First-principles data

| Compound | Symmetry | Case | Theory | Remark | Result |
|---|---|---|---|---|---|
| clean C54 TiSi2(001) surface | - | N atom (bonded to 2 C and Hf) of intact adsorbed HfCp(NMe2)3, adsorption density 0.64 nm⁻² | PBEsol ΔSCF on r2SCAN+rVV10 geometries | not checked against measurements; the thin slab distorts; the surface is metastable, as it has a lower form; partly dissociated, with a bond stretched by over 18%; at best metastable, as a reacted form is lower; the hole is probably overscreened in this small cell; a charge-transfer final state, so the main line may lie higher | core-level N 1s binding-energy shift (relative to N bonded to 2 C and Hf in gaseous HfCp(NMe2)3, a mean over 3 such atoms, after adding the adsorbate-free surface's work function) -0.97 eV |
| amorphous SiO2 with 4.1 F per nm² | - | etch step (*O)2SiF2 + CH3F(g) → (*O)SiF3 + *OCH3 (CH3F breaking the Si-O back bond; once the site has reacted with 1 HF), at the Si that starts bonded to F at 1.56, F at 1.57, O at 1.60 and O at 1.60 Å, whose 1.60 Å bond breaks, 1.45 nm² cell | RPBE//r2SCAN+rVV10 | not checked against measurements; one patch of a glass that a learned potential made; one site of one small amorphous model; the surface is metastable, as it has a lower form | energy of adsorption before reaction (negative = favourable) 0.17 eV; ΔE (separated reactants → product) 0.28 eV |
| cristobalite-like GeSe2 | I-42d | tantalum in an interstitial position | r2SCAN+rVV10 | - | closest tantalum–selenium distance, charge state +3 2.52 Å; closest tantalum–selenium distance, charge state +2 2.44 Å; closest tantalum–selenium distance, charge state 0 2.49 Å; closest tantalum–selenium distance, charge state -2 2.51 Å; closest tantalum–selenium distance, charge state -3 2.51 Å |
| lone Na ad-atom on Mo(100) | - | - | DFT-PBEsol | the same calculation in r2SCAN+rVV10 missed its lab check on barriers | minimum activation energy for surface diffusion by hopping 0.119 eV |
| amorphous InGaZnO4 (cooled at 3 K/ps) | - | Ga atom (neighbours O at 1.80, 1.84 and 1.91 Å; H at 1.59 Å; nearest metal Ga at 3.02 Å; 1.59 Å from the defect) at an O vacancy with one H 3.4 Å away (charge -1; as H on metal; the missing O was bonded to 2 Ga and 2 Zn; the metals nearest to the vacant site are Zn at 1.3 Å, Zn at 1.6 Å, Ga at 2.3 Å, In at 2.8 Å and Ga at 3.2 Å) | HSE06 ΔSCF on r2SCAN geometries | not checked against measurements; a learned potential made the glass; it may ionize in a larger cell; metals trap two of the electrons, and in HSE06 such forms are almost never as stable as charge +1; without the cell's charged background, about 0.2 eV higher per unit of positive charge | ΔBE(Ga 2p) relative to the Ga mean in the defect-free film -0.36 eV |
| zircon-type ZrSiO4 | - | aluminum-for-silicon substitution paired with hydrogen in an interstitial position, charge -1, spin 1/2, about C1 symmetry, nucleus: Al with 4 O at 1.71 to 1.78 Å, part of the defect, 3.86 Å from the atom with the most spin | DFT-HSE06 | this charge is never the stable one; the isotropic part lacks core polarization | ²⁷Al isotropic hyperfine coupling constant 3.35 MHz; ²⁷Al dipolar hyperfine coupling b (A_∥ = a_iso + 2b) 0.49 MHz |
| Al(C2H5)3_ad → Al(C2H5)2_ad + C2H5_ad on I-precovered Al3Ta(110) (Al-term., 5.0 I_ad/nm²) | - | simulation cell of 1.4 nm² in the surface plane | r2SCAN+rVV10//rev-vdW-DF2 | the same calculation in rev-vdW-DF2 missed its lab check on clean surfaces' barriers; an adsorbed state may be short-lived; the saddle has no imaginary mode on a rigid slab | transition-state energy relative to the adsorbed reactant 0.10 eV |
| β-Ga2O3 | C2/m | selenium-for-oxygen substitution, charge +1, spin 1/2, on the O site with 3 Ga at a mean 1.91 Å, about C1 symmetry, nucleus: O with 4 Ga at 1.88 to 2.14 Å, 2.98 Å from the atom with the most spin | r2SCAN on HSE06 geometries | this charge is never the stable one | C_Q(¹⁷O) -1.92 MHz; local spin population from Voronoi analysis 0.032 electrons |
| P42/nmc tetragonal ZrO2:(Y,Cl), Y on 3.12% of cation sites, Cl on 1.56% of anion sites | - | zero stress, one Zr31YO63Cl special quasirandom structure (SQS) | DFT-HSE06 | the same calculation in r2SCAN+rVV10 missed its lab check; the tetragonal cell is distorted, and is tetragonal only on average; the cell is held, and may deform if free | one third of the trace of the static dielectric tensor at fixed strain 40.8; ε_min^S (static, smallest principal value) 19.4; second-largest principal static permittivity at constant strain 37.9; largest principal low-frequency dielectric constant, clamped (fixed strain) 64.9 |
| amorphous In2O3 | - | In atom (bonded to 6 O; to 5 O without the defect; 2.38 Å from the defect) at interstitial H (charge -1; as a hydroxyl; nearest metals In at 2.4 Å, In at 2.6 Å, In at 2.6 Å, In at 2.9 Å and In at 2.9 Å) | DFT-r2SCAN | such values missed their lab check, which had only other elements; a learned potential made the glass; it may ionize in a larger cell; metals trap two of the electrons, and in HSE06 such forms are almost never as stable as charge +1; includes a lasting rearrangement of the glass | ¹¹⁵In C_Q 295 MHz; EFG asymmetry parameter η 0.83 |
| θ-Al2O3 | C2/m | Hf on Al's site next to a vacancy of Al, charge 0, spin 1, on the Al site with 4 O at a mean 1.77 Å and the Al site with 4 O at a mean 1.77 Å, about Cs symmetry, nucleus: Al with 4 O at 1.74 to 1.79 Å, 1.79 Å from the atom with the most spin, mean of 2 alike | PBEsol on HSE06 geometries | the ground state is unsure; the isotropic part lacks core polarization | ²⁷Al isotropic hyperfine coupling constant -11.2 MHz; ²⁷Al dipolar hyperfine coupling b (A_∥ = a_iso + 2b) 0.51 MHz |
| amorphous 2:3:1 indium-gallium-zinc oxide | - | hydroxyl's O at interstitial H (charge -1; with two electrons trapped on metals) | r2SCAN ΔSCF | a learned potential made the glass; some sites may ionize in a larger cell; some sites aren't minima in HSE06; some sites include a lasting rearrangement of the glass; most sites are probably less stable than at charge +1 | O 1s ΔBE spread (1σ over 34 sites) 0.49 eV |